Au4Zn2In (R-3m)
functional: r²SCAN
mean Bader effective charge QB of Au: -0.51 e
mean Bader effective charge QB of Zn: 0.61 e
mean Bader effective charge QB of In: 0.80 e

monoclinic silver zirconium iodide Ag2ZrI8 (C2/m, #12)
functional: r2SCAN+rVV10
mean Bader effective charge QB of Ag: 0.32 e
mean Bader effective charge QB of Zr: 2.04 e
mean Bader effective charge QB of I: -0.33 e

tetragonal lithium gadolinium chloride LiGdCl4 (I41/a, #88)
functional: r²SCAN
mean Bader effective charge QB of Li: 0.91 e
mean Bader effective charge QB of Gd: 2.15 e
mean Bader effective charge QB of Cl: -0.76 e

tetragonal TiNbMo2 intermetallic (P4/mmm, #123)
functional: r²SCAN
mean Bader effective charge QB of Ti: 1.14 e
mean Bader effective charge QB of Nb: 0.46 e
mean Bader effective charge QB of Mo: -0.80 e

monoclinic rhodium titanium selenide RhTi2Se6 (C2/m, #12)
functional: r2SCAN+rVV10
mean Bader effective charge QB of Rh: 0.25 e
mean Bader effective charge QB of Ti: 1.69 e
mean Bader effective charge QB of Se: -0.60 e

NaCl-type LaAs
functional: r2SCAN+rVV10
mean Bader effective charge QB of La: 1.68 e
mean Bader effective charge QB of As: -1.68 e

La5Zn2In5 (C2/m)
functional: r²SCAN
mean Bader effective charge QB of La: 1.22 e
mean Bader effective charge QB of Zn: -0.55 e
mean Bader effective charge QB of In: -1.00 e

hexagonal zirconium iron germanide Zr3Fe4Ge2 (P-62m, #189)
functional: r²SCAN
mean Bader effective charge QB of Zr: 1.48 e
mean Bader effective charge QB of Fe: -0.34 e
mean Bader effective charge QB of Ge: -1.54 e

orthorhombic barium gold silicide BaAu4Si2 (Cmmm, #65)
functional: r²SCAN
mean Bader effective charge QB of Ba: 1.32 e
mean Bader effective charge QB of Au: -0.54 e
mean Bader effective charge QB of Si: 0.41 e

tetragonal Ni2ZnGa intermetallic (P4/mmm, #123)
functional: r²SCAN
mean Bader effective charge QB of Ni: -0.28 e
mean Bader effective charge QB of Zn: 0.26 e
mean Bader effective charge QB of Ga: 0.30 e

monoclinic C10H20ClNO3 (Cc, #9)
functional: r2SCAN+rVV10
mean Bader effective charge QB of C: 0.32 e
mean Bader effective charge QB of H: 0.11 e
mean Bader effective charge QB of O: -1.22 e
mean Bader effective charge QB of N: -1.02 e
mean Bader effective charge QB of Cl: -0.76 e

monoclinic lanthanum beryllium thorium nitride LaBeThN3 (P21/m, #11)
functional: r²SCAN
mean Bader effective charge QB of La: 1.90 e
mean Bader effective charge QB of Be: 1.69 e
mean Bader effective charge QB of Th: 2.37 e
mean Bader effective charge QB of N: -1.98 e

orthorhombic cerium telluride Ce2Te5 (Cmcm, #63)
functional: r2SCAN+rVV10
mean Bader effective charge QB of Ce: 1.65 e
mean Bader effective charge QB of Te: -0.66 e

monoclinic FrAlPo2 (C2/c, #15)
functional: r2SCAN+rVV10
mean Bader effective charge QB of Fr: 0.77 e
mean Bader effective charge QB of Al: 1.80 e
mean Bader effective charge QB of Po: -1.29 e

orthorhombic plutonium chloride PuCl4 (Cmmm, #65)
functional: r2SCAN+rVV10
mean Bader effective charge QB of Pu: 2.24 e
mean Bader effective charge QB of Cl: -0.56 e

trigonal Hf4Ir2Cu3 intermetallic (P-3m1, #164)
functional: r²SCAN
mean Bader effective charge QB of Hf: 1.57 e
mean Bader effective charge QB of Ir: -2.27 e
mean Bader effective charge QB of Cu: -0.58 e

cubic iron germanide Fe13Ge3 (Pm-3m, #221)
functional: r²SCAN
mean Bader effective charge QB of Fe: 0.09 e
mean Bader effective charge QB of Ge: -0.40 e

orthorhombic Fe2Pd4Pt intermetallic (Immm, #71)
functional: r²SCAN
mean Bader effective charge QB of Fe: 0.75 e
mean Bader effective charge QB of Pd: -0.24 e
mean Bader effective charge QB of Pt: -0.55 e

trigonal YHfCu2Sn2 intermetallic (P-3m1, #164)
functional: r²SCAN
mean Bader effective charge QB of Y: 1.61 e
mean Bader effective charge QB of Hf: 1.36 e
mean Bader effective charge QB of Cu: -0.56 e
mean Bader effective charge QB of Sn: -0.93 e

orthorhombic AuBrF2 (Pnna, #52)
functional: r2SCAN+rVV10
mean Bader effective charge QB of Au: 1.07 e
mean Bader effective charge QB of Br: 0.09 e
mean Bader effective charge QB of F: -0.58 e

trigonal Y2PoS2 (P-3m1, #164)
functional: r2SCAN+rVV10
mean Bader effective charge QB of Y: 1.97 e
mean Bader effective charge QB of Po: -1.24 e
mean Bader effective charge QB of S: -1.35 e

Mg6Bi2PN (Fm-3m)
functional: r²SCAN
mean Bader effective charge QB of Mg: 1.63 e
mean Bader effective charge QB of Bi: -2.26 e
mean Bader effective charge QB of P: -2.54 e
mean Bader effective charge QB of N: -2.70 e

tetragonal Sr2Au4In3Bi intermetallic (P-4m2, #115)
functional: r²SCAN
mean Bader effective charge QB of Sr: 1.47 e
mean Bader effective charge QB of Au: -1.03 e
mean Bader effective charge QB of In: 0.37 e
mean Bader effective charge QB of Bi: 0.04 e

monoclinic Gd(OH)2Br (P21/m, #11)
functional: r2SCAN+rVV10
mean Bader effective charge QB of Gd: 2.20 e
mean Bader effective charge QB of O: -1.32 e
mean Bader effective charge QB of H: 0.58 e
mean Bader effective charge QB of Br: -0.73 e

orthorhombic C4H8AgNO2S (P212121, #19)
functional: r2SCAN+rVV10
mean Bader effective charge QB of Ag: 0.58 e
mean Bader effective charge QB of C: 0.46 e
mean Bader effective charge QB of O: -1.26 e
mean Bader effective charge QB of N: -1.11 e
mean Bader effective charge QB of H: 0.16 e
mean Bader effective charge QB of S: -0.02 e

YTa(PO4)2(SO4) (Cc)
functional: r²SCAN
mean Bader effective charge QB of Y: 2.39 e
mean Bader effective charge QB of Ta: 3.14 e
mean Bader effective charge QB of P: 3.91 e
mean Bader effective charge QB of S: 4.17 e
mean Bader effective charge QB of O: -1.46 e

Rh2IrGe4 (C2/m)
functional: r²SCAN
mean Bader effective charge QB of Rh: -0.50 e
mean Bader effective charge QB of Ir: -0.83 e
mean Bader effective charge QB of Ge: 0.46 e

tetragonal Ti2Fe3 intermetallic (I4/mmm, #139)
functional: r²SCAN
mean Bader effective charge QB of Ti: 1.22 e
mean Bader effective charge QB of Fe: -0.81 e

monoclinic bismuth niobium selenide BiNbSe (C2/m, #12)
functional: r²SCAN
mean Bader effective charge QB of Bi: -0.11 e
mean Bader effective charge QB of Nb: 1.05 e
mean Bader effective charge QB of Se: -0.94 e

hexagonal TiGa6 intermetallic (P63/mmc, #194)
functional: r²SCAN
mean Bader effective charge QB of Ti: 1.22 e
mean Bader effective charge QB of Ga: -0.20 e

Pt2TiSn (Cmcm)
functional: r²SCAN
mean Bader effective charge QB of Pt: -1.18 e
mean Bader effective charge QB of Ti: 1.64 e
mean Bader effective charge QB of Sn: 0.72 e

tetragonal yttrium platinum oxide YPt2O4 (I41/a, #88)
functional: r²SCAN
mean Bader effective charge QB of Y: 2.29 e
mean Bader effective charge QB of Pt: 1.03 e
mean Bader effective charge QB of O: -1.09 e